DFT results

formula  space group  system  method  remark  result
HfZrO4  Pc, #7  Ta–Ga defect pair (Ta_Hf–Ga_Hf), polar orthorhombic phase, Hf and Zr in alternate (001) planes, charge -1, spin 1/2, about C1 symmetry, nucleus: O with 1 Ta at 2.11 Å, 2 Zr at 2.13 to 2.26 Å and 1 Hf at 2.27 Å, 2.11 Å from the atom with the most spin  PBEsol on HSE06 geometries  -  isotropic hyperfine interaction with the oxygen-17 nucleus 1.68 MHz; anisotropic part b of the ¹⁷O hyperfine interaction (A∥ = a_iso + 2b) -3.05 MHz; quadrupolar coupling constant χ of oxygen-17 0.93 MHz; spin density integrated over the atom's Voronoi cell 0.039 electrons
monoclinic HfO2  -  Sc–Al defect pair (Sc_Hf–Al_Hf), charge -1, spin 1/2, about C1 symmetry, nucleus: O with 3 Hf at 2.10 to 2.14 Å and 1 O at 2.16 Å, 2.16 Å from the atom with the most spin  DD-PBE0 on HSE06 geometries  this charge is never the stable one  isotropic hyperfine interaction with the oxygen-17 nucleus -69.2 MHz; anisotropic part b of the ¹⁷O hyperfine interaction (A∥ = a_iso + 2b) -59.6 MHz; quadrupolar coupling constant χ of oxygen-17 -4.66 MHz; spin density integrated over the atom's Voronoi cell 0.357 electrons
β-Ga2O3  C2/m  Fe on Ga's site next to Zn on Ga's site, charge +1, spin 3/2, on the Ga site with 4 O at a mean 1.84 Å and the Ga site with 6 O at a mean 2.00 Å, about C1 symmetry, nucleus: O with 1 Fe at 1.72 Å, 1 Zn at 2.07 Å and 1 Ga at 2.10 Å, 1.72 Å from the atom with the most spin  r²SCAN on HSE06 geometries  the ground state is unsure; in a test radical the isotropic part was over 25% off the all-electron value  isotropic hyperfine interaction with the oxygen-17 nucleus -15.5 MHz; anisotropic part b of the ¹⁷O hyperfine interaction (A∥ = a_iso + 2b) 11.5 MHz
monoclinic ZrO2  -  Si–Hf defect pair (Si_Zr–Hf_Zr), charge -1, spin 1/2, about C1 symmetry, nucleus: O with 3 Zr at 2.08 to 2.18 Å, 2.69 Å from the atom with the most spin  DD-PBE0 on HSE06 geometries  -  isotropic hyperfine interaction with the oxygen-17 nucleus -24.7 MHz; anisotropic part b of the ¹⁷O hyperfine interaction (A∥ = a_iso + 2b) -3.46 MHz; quadrupolar coupling constant χ of oxygen-17 0.87 MHz; spin density integrated over the atom's Voronoi cell 0.038 electrons
MgO  Fm-3m, #225  N–N defect pair (N_O–N_O), charge +1, spin 1/2, about D2h symmetry, nucleus: O with 6 Mg at 2.05 to 2.19 Å, 2.78 Å from the atom with the most spin, mean of 4 alike  r²SCAN on HSE06 geometries  this charge is never the stable one; in a test radical the isotropic part was over 25% off the all-electron value  isotropic hyperfine interaction with the oxygen-17 nucleus 1.93 MHz; anisotropic part b of the ¹⁷O hyperfine interaction (A∥ = a_iso + 2b) -1.84 MHz
α-Al2O3  R-3c, #167  substitutional vanadium impurity at the Al site, charge +1, spin 1/2, about C1 symmetry, nucleus: O with 3 Al at 1.87 to 2.00 Å and 1 V at 1.91 Å, 1.91 Å from the atom with the most spin  DD-PBE0 on HSE06 geometries  -  isotropic hyperfine interaction with the oxygen-17 nucleus 1.24 MHz; anisotropic part b of the ¹⁷O hyperfine interaction (A∥ = a_iso + 2b) -5.95 MHz; quadrupolar coupling constant χ of oxygen-17 2.98 MHz; spin density integrated over the atom's Voronoi cell 0.026 electrons
rutile TiO2  P42/mnm  vanadium (V, which isn't a vacancy) on Ti's site, charge 0, spin 1/2, about C2v symmetry, nucleus: O with 1 V at 1.73 Å and 2 Ti at 2.11 to 2.12 Å, 1.73 Å from the atom with the most spin  DD-PBE0 on HSE06 geometries  its structure isn't quite that of the measured centre  isotropic hyperfine interaction with the oxygen-17 nucleus 7.54 MHz; anisotropic part b of the ¹⁷O hyperfine interaction (A∥ = a_iso + 2b) 2.69 MHz; quadrupolar coupling constant χ of oxygen-17 1.02 MHz; spin density integrated over the atom's Voronoi cell -0.050 electrons
cubic Y2O3  -  vacancy–Zr defect pair (V_Y–Zr_Y), charge -1, spin 1/2, on the Y site with 6 O at a mean 2.28 Å and the Y site with 6 O at a mean 2.28 Å, about C1 symmetry, nucleus: O with 3 Y at 2.28 to 2.40 Å, with the most spin  r²SCAN on HSE06 geometries  this charge is never the stable one; in a test radical the isotropic part was over 25% off the all-electron value  isotropic hyperfine interaction with the oxygen-17 nucleus -85.2 MHz; anisotropic part b of the ¹⁷O hyperfine interaction (A∥ = a_iso + 2b) -114 MHz
hexagonal La2O3  -  O–Si defect pair (O_i–Si_La), charge +2, spin 1/2, about Cs symmetry, nucleus: O with 4 La at 2.34 to 2.41 Å and 1 O at 2.58 Å, 2.58 Å from the atom with the most spin  DD-PBE0 on HSE06 geometries  -  isotropic hyperfine interaction with the oxygen-17 nucleus -5.77 MHz; anisotropic part b of the ¹⁷O hyperfine interaction (A∥ = a_iso + 2b) -5.82 MHz; quadrupolar coupling constant χ of oxygen-17 0.21 MHz; spin density integrated over the atom's Voronoi cell 0.032 electrons
rutile GeO2  P42/mnm, #136  N–N defect pair (N_O–N_O), charge +1, spin 1/2, about C1 symmetry, nucleus: O with 3 Ge at 1.85 to 1.93 Å, 2.43 Å from the atom with the most spin  DD-PBE0 on HSE06 geometries  this charge is never the stable one  isotropic hyperfine interaction with the oxygen-17 nucleus -9.49 MHz; anisotropic part b of the ¹⁷O hyperfine interaction (A∥ = a_iso + 2b) -4.38 MHz; quadrupolar coupling constant χ of oxygen-17 7.62 MHz; spin density integrated over the atom's Voronoi cell 0.022 electrons
alpha-quartz SiO2  P3221, #154  S–C defect pair (S_O–C_O), charge +1, spin 1/2, about C1 symmetry, nucleus: O with 2 Si at 1.58 to 1.63 Å, 3.98 Å from the atom with the most spin  r²SCAN on HSE06 geometries  in a test radical the isotropic part was over 25% off the all-electron value  isotropic hyperfine interaction with the oxygen-17 nucleus -6.08 MHz; anisotropic part b of the ¹⁷O hyperfine interaction (A∥ = a_iso + 2b) -2.33 MHz
zircon-type HfSiO4  -  P–P defect pair (P_Si–P_Si), charge +1, spin 1/2, about C1 symmetry, nucleus: O with 1 P at 1.61 Å and 2 Hf at 2.23 to 2.28 Å, 1.61 Å from the atom with the most spin  PBEsol on HSE06 geometries  this charge is never the stable one  isotropic hyperfine interaction with the oxygen-17 nucleus -17.7 MHz; anisotropic part b of the ¹⁷O hyperfine interaction (A∥ = a_iso + 2b) -3.90 MHz; quadrupolar coupling constant χ of oxygen-17 -5.49 MHz; spin density integrated over the atom's Voronoi cell 0.026 electrons
ZrSiO4  I41/amd  F on O's site next to N on O's site, charge -1, spin 1/2, about Cs symmetry, nucleus: O with 1 Si at 1.61 Å and 2 Zr at 2.19 to 2.21 Å, 2.21 Å from the atom with the most spin, mean of 2 alike  r²SCAN on HSE06 geometries  this charge is never the stable one; in a test radical the isotropic part was over 25% off the all-electron value  isotropic hyperfine interaction with the oxygen-17 nucleus 2.09 MHz; anisotropic part b of the ¹⁷O hyperfine interaction (A∥ = a_iso + 2b) -1.08 MHz
rutile SnO2  -  substitutional C impurity at the O site, charge +3, spin 1/2, about C1 symmetry, nucleus: O with 3 Sn at 2.04 to 2.06 Å, 2.67 Å from the atom with the most spin  DD-PBE0 on HSE06 geometries  this charge is never the stable one; a lower, rearranged state exists  isotropic hyperfine interaction with the oxygen-17 nucleus -19.9 MHz; anisotropic part b of the ¹⁷O hyperfine interaction (A∥ = a_iso + 2b) -8.50 MHz; quadrupolar coupling constant χ of oxygen-17 6.71 MHz; spin density integrated over the atom's Voronoi cell 0.050 electrons